| Formula | Symmetry | Case | Functional | Result |
|---|---|---|---|---|
| CoGa4La2Ru3 | C222 | Cu dopant on a Ru site (Cu_Ru) (site 2 of 3), 1 in every 9 substituted | r2SCAN | lattice parameter a 6.156 Å; unit-cell edge length b 6.175 Å; cell length c 9.693 Å; average nearest-neighbor distance at the 4-coordinate dopant site 2.465 Å; per-atom volume change ΔV/V0 0.029 % |
| Pb4CdS5 | I4 | - | r2SCAN | lattice parameter a 9.260 Å; cell length c 5.973 Å |
| ordered InAs0.75Sb0.25 | Pmm2 | Sn dopant on an As site (Sn_As) (site 2 of 2), 1 in every 12 substituted | r2SCAN | lattice parameter a 4.428 Å; unit-cell edge length b 8.823 Å; cell length c 6.263 Å; average nearest-neighbor distance at the 4-coordinate dopant site 2.767 Å; per-atom volume change ΔV/V0 1.450 % |
| ordered Mg0.25Zn0.75La | Pmmm | - | r2SCAN | lattice parameter a 3.815 Å; unit-cell edge length b 5.376 Å; cell length c 10.74 Å |
| Pb3Th5 | P6_3/mcm | Mg dopant on a Pb site (Mg_Pb), 1 in every 12 substituted | r2SCAN | lattice parameter a 9.546 Å; cell length c 6.511 Å; average nearest-neighbor distance at the 11-coordinate dopant site 3.452 Å; per-atom volume change ΔV/V0 -0.261 % |
| Cd4Mg2S5Se | Cm | - | r2SCAN | lattice parameter a 15.25 Å; unit-cell edge length b 4.152 Å; cell length c 9.821 Å |
| Ca6Ge2O | P2_1/c | F dopant on an O site (F_O), 1 in every 4 substituted | r2SCAN | lattice parameter a 6.766 Å; unit-cell edge length b 7.085 Å; cell length c 11.76 Å; average nearest-neighbor distance at the 6-coordinate dopant site 2.556 Å; per-atom volume change ΔV/V0 2.313 % |
| CdIn15Se16 | P3m1 | - | r2SCAN+D3(BJ) | lattice parameter a 8.093 Å; cell length c 16.53 Å |
| Ca2LaNbO6 | Pc | Hf dopant on a Nb site (Hf_Nb), 1 in every 4 substituted | r2SCAN | lattice parameter a 5.669 Å; unit-cell edge length b 5.925 Å; cell length c 9.942 Å; average nearest-neighbor distance at the 6-coordinate dopant site 2.079 Å; per-atom volume change ΔV/V0 0.950 % |
| Hf2N3Na | P-3m1 | O dopant on a N site (O_N) (3-fold site), doped with 16.7% oxygen | r2SCAN | lattice parameter a 3.222 Å; cell length c 8.275 Å; average nearest-neighbor distance at the 3-coordinate dopant site 2.214 Å; per-atom volume change ΔV/V0 -1.474 % |
| CuInNbRh | F-43m | Hf dopant on a Nb site (Hf_Nb), 1 in every 8 substituted | r2SCAN | lattice parameter a 6.333 Å; average nearest-neighbor distance at the 8-coordinate dopant site 2.783 Å; per-atom volume change ΔV/V0 0.589 % |
| B2PAs | I-42d | - | HSE06 | lattice parameter a 4.647 Å; cell length c 9.280 Å; density 4.227 g cm⁻³; average distance from each atom to its closest neighbor 1.988 Å; minimum nearest-neighbour distance 1.963 Å |
| Fe3O4 | Amm2 | Sc dopant on a Fe site (Sc_Fe) (site 1 of 2), 1 in every 18 substituted | r2SCAN | lattice parameter a 9.842 Å; unit-cell edge length b 2.800 Å; cell length c 9.835 Å; average nearest-neighbor distance at the 6-coordinate dopant site 2.162 Å; per-atom volume change ΔV/V0 0.723 % |
| CaCu4Ni | P-6m2 | Mg dopant on a Ca site (Mg_Ca), doped with 25% magnesium | r2SCAN | lattice parameter a 4.948 Å; cell length c 3.981 Å; average nearest-neighbor distance at the 18-coordinate dopant site 3.033 Å; per-atom volume change ΔV/V0 -1.848 % |
| Pd5AgP | P4/mmm | Hg substituting for Ag, 1 in 4 | r2SCAN | lattice parameter a 3.934 Å; cell length c 6.952 Å; average nearest-neighbor distance at the 12-coordinate dopant site 2.849 Å; per-atom volume change ΔV/V0 0.605 % |
| MnPPd | P-62m | - | PBEsol | lattice parameter a 5.995 Å; cell length c 3.635 Å |
| PtCu | Pmc21 | Pd substituting for Pt (next to 9 Cu and 3 Pt), 1 in 12 | r2SCAN | lattice parameter a 3.781 Å; unit-cell edge length b 8.029 Å; cell length c 5.340 Å; average nearest-neighbor distance at the 12-coordinate dopant site 2.666 Å; per-atom volume change ΔV/V0 -0.117 % |
| thortveitite-type O7Sc2Si2 | - | Bi dopant on a Si site (Bi_Si), 1 in every 8 substituted | r2SCAN | lattice parameter a 6.519 Å; unit-cell edge length b 8.609 Å; cell length c 4.775 Å; average nearest-neighbor distance at the 4-coordinate dopant site 2.075 Å; per-atom volume change ΔV/V0 3.030 % |
| Ag2PtSr5 | C2/c | Cd dopant on an Ag site (Cd_Ag), doped with 25% cadmium | r2SCAN | lattice parameter a 18.51 Å; unit-cell edge length b 7.599 Å; cell length c 8.473 Å; average nearest-neighbor distance at the 8-coordinate dopant site 3.527 Å; per-atom volume change ΔV/V0 1.559 % |
| Au3Lu3Sb4 | I-43d | P dopant on a Sb site (P_Sb), 1 in every 16 substituted | HSE06 | lattice parameter a 9.761 Å; average nearest-neighbor distance at the 3-coordinate dopant site 2.580 Å; per-atom volume change ΔV/V0 -1.044 % |
| Co3Fe2Ni3 | P-1 | - | PBEsol | lattice parameter a 2.451 Å; unit-cell edge length b 4.283 Å; cell length c 8.179 Å |
| Sb2AsTe2 | C2/m | - | r2SCAN+D3(BJ) | lattice parameter a 11.82 Å; unit-cell edge length b 4.168 Å; cell length c 13.53 Å; density 6.279 g cm⁻³; average distance from each atom to its closest neighbor 2.725 Å; angle β between the conventional lattice vectors a and c 114.5 ° |
| Ga2N8Sn3Zn3 | P-4 | C dopant on a N site (C_N) (next to 1 Ga, 2 Sn and 1 Zn), doped with 12.5% carbon | r2SCAN | lattice parameter a 4.703 Å; cell length c 9.441 Å; average nearest-neighbor distance at the 4-coordinate dopant site 2.066 Å; per-atom volume change ΔV/V0 0.741 % |
| Br2IZr | Cmcm | S dopant on a Br site (S_Br), 1 in every 16 substituted | r2SCAN+D3(BJ) | lattice parameter a 11.77 Å; unit-cell edge length b 7.233 Å; cell length c 6.350 Å; average nearest-neighbor distance at the 2-coordinate dopant site 2.433 Å; per-atom volume change ΔV/V0 -0.100 % |
| CoGeMo | Pnma | - | r2SCAN | lattice parameter a 6.124 Å; unit-cell edge length b 3.692 Å; cell length c 7.006 Å; density 9.540 g cm⁻³; average distance from each atom to its closest neighbor 2.392 Å; mean bond length at the Co site for 4-fold coordination 2.320 Å |
| GaInSSe | R3m | Co dopant on an In site (Co_In) (next to 1 Ga and 3 S), doped with 12.5% cobalt | r2SCAN+D3(BJ) | lattice parameter a 3.796 Å; cell length c 47.79 Å; average nearest-neighbor distance at the 4-coordinate dopant site 2.309 Å; per-atom volume change ΔV/V0 -1.898 % |
| La2BiO2 | I4/mmm | Fe substituting for Bi, 20% Fe | r2SCAN | lattice parameter a 4.093 Å; cell length c 13.96 Å; average nearest-neighbor distance at the 20-coordinate dopant site 3.878 Å; per-atom volume change ΔV/V0 -1.250 % |
| Ti3VMn4 | P4/mmm | - | r2SCAN | lattice parameter a 2.928 Å; cell length c 11.78 Å |
| Ba4Ru3O10 | Cmce | Cl substituting for O (site 1 of 4), 1 in 20 | r2SCAN | lattice parameter a 5.870 Å; unit-cell edge length b 13.35 Å; cell length c 13.40 Å; average nearest-neighbor distance at the 2-coordinate dopant site 2.376 Å; per-atom volume change ΔV/V0 4.457 % |
| BaTeSe2 | P4mm | - | r2SCAN | lattice parameter a 5.421 Å; cell length c 4.338 Å |
| Mg2S8ScTi3 | R-3m | - | r2SCAN | lattice parameter a 7.229 Å; cell length c 18.47 Å |
| F5GaSn | C2/c | Au dopant on a Sn site (Au_Sn), 1 in every 4 substituted | PBEsol | lattice parameter a 9.072 Å; unit-cell edge length b 6.735 Å; cell length c 7.642 Å; average nearest-neighbor distance at the 4-coordinate dopant site 2.232 Å; per-atom volume change ΔV/V0 0.471 % |